DFT results

| Formula | Symmetry | Case | Theory | Remark | Result |
|---|---|---|---|---|---|
| Cu | Fm-3m | adsorbed atomic B on the (111) surface, unreconstructed, with the B step (close-packed, with a triangular microfacet), on the vicinal (332) surface with terraces 11.7 Å wide, one B per 7.6 Å of step, with B in the terrace's middle, in an hcp hollow, bonded to 3 Cu of the terrace | PBEsol | - | vertical distance above the unrelaxed terrace plane 1.10 Å; nearest B–Cu separation 1.90 Å |
| adsorbate-free Rh(111) | - | band of the antisymmetric deformation of CH3 bonded to In (4 modes per cell) at the reacting site after the step InMe3 → InMe2* + Me*, 1.0 nm² surface cell | PBEsol | such values missed their lab check in r2SCAN+rVV10; the product may have lower forms | ω_harm (intensity-weighted mean) 1360 1/cm |
| CoF2(110) | - | reaction Co(hfac)* + F* → Co vacancy + CoF(hfac)(g) at a top Co atom (originally bonded to 5 F), 1.25 nm² cell | HSE06-D3(BJ)//r2SCAN+rVV10 | not checked against measurements | ΔE_des of the etch product 3.94 eV |
| Co_Pd in free-standing monolayer penta-PdS2 | - | - | r2SCAN+rVV10 + spin-orbit coupling | such values missed their lab check | trap level E_t − E_v (0/-1) 1.83 eV; trap depth E_c − E_t (0/-1) -0.42 eV; absolute (0/-1) transition level (vacuum level = 0) -3.91 eV |
| interstitial H in amorphous Sn-Zn oxide (Sn:Zn = 1:1) | - | 155-atom sample no. 3 | HSE06 (relaxed in HSE06) + transition-state theory with r2SCAN prefactors | a learned potential made the glass; the activation energy is too high, to judge by measurements on In-Ga-Zn oxides | log₁₀(D / cm² s⁻¹) at 100 °C for E_F = E_CBM, including trapping at q = -1 -16.2; log₁₀(D / cm² s⁻¹) at 200 °C for E_F = E_CBM, including trapping at q = -1 -13.2; log₁₀(D / cm² s⁻¹) at 300 °C for E_F = E_CBM, including trapping at q = -1 -11.3; log₁₀(D / cm² s⁻¹) at 400 °C for E_F = E_CBM, including trapping at q = -1 -10.0 |
| theta-Al2O3 | C2/m | Hf on Al's site next to a vacancy of Al, in the lowest form on its migration path | PBEsol | a rival form or path lies close; not checked against measurements | relaxation volume in charge state -2 with the Fermi level at the valence band maximum 10.3 Å3; defect relaxation volume in charge state -2 at E_F = E_CBM -4.1 Å3 |
| hexagonal lanthanum(III) oxide | No. 164 | La-site Ge (Ge_La), total magnetic moment 1 μB for q = 0 and 0 μB for q = -1, metastable configuration at q = 0 | HSE06 | one charge is never the lowest (negative U); the host also self-traps holes; from an extrapolated curve; such barriers missed their lab check, and real ones can be far lower | classical h⁺ capture barrier (CCD curve crossing, q_initial = -1) 0.35 eV |
| amorphous InZnO_x (In/Zn = 1/5) | - | O atom (bonded to 1 In and 3 Zn; 3.95 Å from the defect) at an O vacancy (charge 0; the missing O was bonded to 2 In and 2 Zn; nearest metals Zn at 1.7 Å, In at 1.9 Å, In at 2.3 Å, Zn at 2.3 Å and Zn at 2.9 Å) | r²SCAN | not checked against measurements; a learned potential made the glass; it may ionize in a larger cell; with the core hole its sign may differ | ΔE_B(O 1s, initial state) with respect to the pristine-film O average 0.14 eV; O 1s binding energy shift in the initial-state approximation, relative to the same atom without the defect 0.06 eV |
| gas-phase reaction Hf(CH3O)4 + CH3SH → Hf(CH3O)3(CH3S) + CH3OH | - | - | ωB97X-D3(BJ) | - | length of the reacting Hf–O bond in the first reactant 1.93 Å; Mayer bond index for the Hf-O bond that reacts in the first reactant 0.98; Hf Hirshfeld charge (first reactant) 0.88 e; reacting H-S bond distance in reactant 2 1.34 Å; H-S Mayer BO (reacting bond, reactant 2) 0.98 |
| Ge(100)-(2×1) with singly H-capped dimer atoms and 12.5 O/nm² adsorbed | - | removal of one surface atom as GeO(g), 1.28 nm² supercell | RPBE//r2SCAN+rVV10 | not checked against measurements; a rebuilt layer, which a real surface needn't reach; an upper bound | ΔE_removal at the most favorable site found, with any ligands drawn from the surface 3.42 eV |
| second transition state in the aqueous cleavage of the Si-Si bond of SiF-Si at a corner of a ten-atom cage cut from silicon and capped with H, as on a (111) face (a cluster model of silicon) by HF with H3O⁺ | - | 3 further explicit waters, etchant at 1 mol/L, its parts already together, associative path; at this point: Si-Si breaks and H transfer | B3LYP-D4/C-PCM | - | Si–Si(leaving group) distance 3.686 Å; magnitude of the imaginary vibrational frequency 55 1/cm |
| bare bixbyite In2O3(111) slab | - | etch step CF3I(g) → CF3 (on 1 O) + I (on 3 In) (CF3I breaking its C-I bond), cell area 1.78 nm² | rev-vdW-DF2//r2SCAN+rVV10 | not checked against measurements | E_ads = E(surface + reactant) − E(surface) − E(reactant) -0.73 eV; relative energy of the product (separated reactants = 0) -3.21 eV |